{"compound": "(001)-oriented polar orthorhombic HfO₂ (space group Pca2_1) between short-circuited hafnium-terminated HfN(111) electrodes", "system": "8 cation planes thick, rock-salt HfN strained to fit the film, abrupt single-domain model, polarization counted from cubic fluorite", "method": "r2SCAN+rVV10", "remark": "not checked against measurements", "lower principal epitaxial strain of the electrode on the film (tensile positive) [%]": -5.8, "higher principal epitaxial strain of the electrode on the film (tensile positive) [%]": -5.5}
{"compound": "a shorted capacitor of wurtzite Al0.86B0.14N (0001) between Ta-ended TaN(111) electrodes", "system": "8 cation planes thick, ordered alloy with zigzag chains of the rarer cation, rock-salt TaN strained to fit the film, single domain", "method": "r2SCAN+rVV10", "remark": "not checked against measurements", "lower principal epitaxial strain of the electrode on the film (tensile positive) [%]": -2.4, "higher principal epitaxial strain of the electrode on the film (tensile positive) [%]": -2.1}
{"compound": "shorted capacitor of tetragonal (P42/nmc) HfO2 (100) between O-ended IrO2(100) electrodes", "system": "8 cation planes thick, clamped to the polar phase's lattice, pseudocubic indices, fourfold axis in the plane along the polar phase's long axis, rutile IrO2 strained to fit the film, abrupt single-domain model", "method": "r2SCAN+rVV10", "remark": "not checked against measurements", "lower principal epitaxial strain of the electrode on the film (tensile positive) [%]": -5.1, "higher principal epitaxial strain of the electrode on the film (tensile positive) [%]": -3.4}
{"compound": "shorted Ga₀.₆₇Sc₀.₃₃N thin-film capacitor (wurtzite structure, (0001) orientation) with ZrB₂(0001) electrodes terminated by boron", "system": "8 cation planes thick, ordered alloy with zigzag chains of the rarer cation, AlB2-type ZrB2 strained to fit the film, abrupt single-domain model", "method": "r2SCAN+rVV10", "remark": "not checked against measurements", "lower principal epitaxial strain of the electrode on the film (tensile positive) [%]": 4.4, "higher principal epitaxial strain of the electrode on the film (tensile positive) [%]": 4.4}
{"compound": "shorted capacitor of monoclinic (P21/c) HfO2 (001) between RuAl(110) electrodes", "system": "8 cation planes thick, clamped to the polar phase's lattice, twofold axis a along the polar phase's long axis, CsCl-type RuAl strained to fit the film, abrupt single-domain model", "method": "r2SCAN+rVV10", "remark": "not checked against measurements", "lower principal epitaxial strain of the electrode on the film (tensile positive) [%]": 1.1, "higher principal epitaxial strain of the electrode on the film (tensile positive) [%]": 3.0}